{"formula": "Ti3Ge", "sg": "Cmcm", "case": "(001)-oriented surface, d_slab = 9.1 Å", "xc": "HSE12s", "vacuum work function [eV]": 4.28}